Compound & Symmetry & Case & Theory & Remark & Result \\
\hline
Ni-Co-In compound Ni$_2$CoIn$_3$ & Cmmm & - & r²SCAN & - & volume 17.0 Å³/atom \\
Hf3WCN3 & Amm2 & - & r²SCAN & - & density of states within about 0.2 eV of the Fermi level 0.293 states/eV per atom \\
KLi2Sb & Pmmn & - & r²SCAN & - & formation energy -0.71 eV/atom \\
MgHgZn$_2$Se$_4$ (magnesium mercury zinc selenide) & P3m1 & - & r²SCAN & - & volume 25.2 Å³/atom \\
Cd3Hg2S4Te & Imm2 & +1.5% biaxial strain in the (100) plane & Stillinger-Weber (force field) & - & energy relative to the unstrained cell 3.904 meV/atom; mean in-plane stress, positive in tension 1.550 GPa \\
MgCdGe2P4 & I-4 & - & SCAN & doubtful: it includes the strain energy of another functional's geometry & formation energy -0.27 eV/atom \\
TiPtAuCu & I-4m2 & - & SG4 & - & formation energy -0.50 eV/atom \\
Hf-V-Al compound HfVAl$_2$ & I4/mmm & - & GGA-PBEsol & without LO-TO splitting & highest zone-center phonon frequency 317 cm-1 \\